compound  system  functional  remark  result
β-Si3N4(0001) with F and NH coverages of 6.0 and 6.0 nm⁻²  etch step (*N)2(*NH)SiF + HF(g) + NH3(g) → (*N)(*NH)SiF2 + *NH + NH3(g) (HF breaking the Si-N back bond (to *N), with NH3 as the proton's relay), A_cell = 1.50 nm²  r2SCAN+rVV10  one edge is a state of the slab's back  vacuum-aligned HOMO level of the starting slab -6.26 eV; vacuum-referenced lowest unoccupied eigenvalue of the slab prior to the step -1.67 eV
HfO2 (hafnium oxide)  struck O lattice atom, baddeleyite, monoclinic angle β = 99°, a < b < c, 4 Hf nearest neighbours, 192-atom box at 0 K, PKA ~3° off the line of a bond, moving away from that neighbour, 43° off the direction to a bonded neighbour, 129° from c, path passing 0.9 Å from the O atom 3.7 Å in front  r2SCAN molecular dynamics  -  peak kinetic energy of any non-PKA atom (32.6 eV recoil) 3.2 eV; peak kinetic energy of any non-PKA atom (35.7 eV recoil) 3.6 eV